crystal; symmetry; case; theory; local moment on the solute [μB]; change in the total moment from the defect [μB]
Ag; Fm-3m; Ru on Ag's site next to a vacancy of Ag, in the lowest form on its migration path; RPBE; 0.0; 0.0
fcc Ni; -; nitrogen in an interstitial position (Nᵢ), at the global minimum of its migration energy profile; RPBE; 0.0; -3.0
hcp Co; P63/mmc; Si on Co's site next to a vacancy of Co, in the lowest form on its migration path; DFT-PBEsol; -0.1; -4.8
face-centered cubic Au; -; substitutional rhenium atom (ReAu); RPBE; 1.8; 2.2
face-centered cubic Ir; -; chromium–vacancy pair (VIr–CrIr), at the global minimum of its migration energy profile; DFT-PBEsol; 0.0; 0.0